DFT results

## Ag₅PO₄F₂ (#38)
B3LYP results
calculated energy gap: 1.89 eV

## Zn₄AuBa₅ (#123)
LDA results
formation enthalpy: -0.22 eV atom⁻¹

## AlInZn₄O₇ (#194)
HSE03 results
calculated smallest valence-to-conduction band gap at the same k-point: 2.743 eV

## AlIn₃NAs₃ (#156), (0001)-plane biaxial strain: +2.4%, cell clamped out of plane
r2SCAN results
calculated energy gap: 0.00 eV

## LuLiCs₂I₆ (#225)
r2SCAN results
average electron effective mass: 0.86 m₀

## Cr6SnPb (Pm-3)
PBEsol+DMFT results
max. long-lived d moment (PM state): 0.451 μB
highest instantaneous on-site magnetic moment of the d electrons: 2.131 μB
quasiparticle mass renormalisation: 1.521

## CrTi₇ (#139)
r2SCAN results
formation enthalpy: 0.16 eV atom⁻¹

## BaHfSe3 (P63/mmc)
PBEsol results
formation enthalpy: -1.62 eV atom⁻¹

## Sc₂H₂IBr₃ (#156)
sX-LDA results
calculated smallest valence-to-conduction band gap at the same k-point: 2.968 eV

## RhCr (#51)
MACE-MPA-0 (machine-learned potential) results
Hill-averaged shear modulus G_H: 110.8 GPa
Young's modulus E in the Hill approximation: 276.8 GPa
ν_H: 0.249
aggregate compressional wave velocity V_P: 5.822 km/s
shear sound speed (polycrystalline): 3.365 km/s
Debye temperature from elastic constants: 471.2 K

## BiAuO₂ (#194)
PBEsol results
lowest zone-centre optic mode frequency (negative when imaginary): 12.42 1/cm
relative permittivity ε_r (electronic contribution, averaged over directions): 6.962
energy at which optical absorption first reaches 10 per micrometre: 2.164 eV
reflectivity at 589 nm: 30.01 %
refractive index at 589 nm: 3.391
k (589 nm): 0.315

## Al3Cu4 (I4/mmm)
EAM (force field) results
mean atomic volume: 13.6 Å³/atom

## Ag5Tl3 (C2/m), on the lattice of Ag5Al3
HSE06 results
calculated energy gap: 0.00 eV

## Pb₂KLiCl₆ (#146)
SevenNet-l3i5 (machine-learned potential) results
formation enthalpy: -1.47 eV atom⁻¹

## AgCuY₂O₄ (#187)
r2SCAN results
average electron effective mass: 0.84 m₀

## W₄Se₆TeS (#1)
r2SCAN+D3(BJ) results
mean atomic volume: 21.9 Å³/atom

## Mg4Pt2PdIn (R-3m)
PBEsol results
mean atomic volume: 16.6 Å³/atom

## PbNb₄C₂ (#166)
PBEsol results
formation enthalpy: -0.41 eV atom⁻¹

## SnPdNiY₂ (#44)
PET-OMat-S (machine-learned potential) results
mean atomic volume: 21.2 Å³/atom

## Al₂CoFe (#123)
RPA@PBEsol results
remark: doubtful: it includes the strain energy of another functional's geometry
formation enthalpy: -0.38 eV atom⁻¹

## Ni₂Mg (#62)
r2SCAN results
bulk modulus B: 128 GPa

## Ti2WMoCo8 (P3m1)
r2SCAN+rVV10 results
remark: doubtful
DOS near E_F (about ±0.4 eV): 1.086 states/eV per atom
spin polarization near the Fermi level: -34.84 %
largest single-site spin moment (m_max): 1.759 μB

## InIrCa₂O₆ (#12)
MACE-MPA-0 (machine-learned potential) results
mean atomic volume: 12.8 Å³/atom

## VNbTa₂C₃ (#8), lattice fixed to that of Ta₂HfVC₃
PBEsol results
reflectivity at 589 nm: 54.41 %
refractive index at 589 nm: 3.754
k (589 nm): 3.215
refractive index at 193 nm: 2.011
k (193 nm): 2.340

## CFN (#44)
LDA results
mean atomic volume: 14.1 Å³/atom

## Al₈C₂S₇O (#8), biaxially strained by -1.5% in the (010) plane
PBEsol results
hole effective mass m_h* harmonically averaged over directions: 1.048 m₀
strain energy per atom: 2.854 meV per atom
avg. in-plane stress (+ = tension): -1.636 GPa

## Ga₂Co₄Fe₃ (#164)
PBEsol results
formation enthalpy: -0.19 eV atom⁻¹

## NiPdFe (#63)
PET-OMat-S (machine-learned potential) results
mean atomic volume: 12.2 Å³/atom

## tristrontium aluminate (Sr₃Al₂O₆) (#139), biaxially strained by -1.2% in the (100) plane
r2SCAN results
calculated smallest valence-to-conduction band gap at the same k-point: 2.807 eV
observed: unstrained Sr3Al2O6 (Pa-3): band gap = 6.3 eV

## IrGa₆TeSe (#174)
MACE-MPA-0 (machine-learned potential) results
ΔE relative to the P6̄2c configuration: 0.146 meV per atom

## Mn₃MgTe₄ (#215)
HSE06 results
remark: not the ground state
total magnetic moment per atom: 1.88 μB per atom

## In₂NiLu (#63)
AM05 results
DOS near E_F (about ±0.2 eV): 0.418 states/eV per atom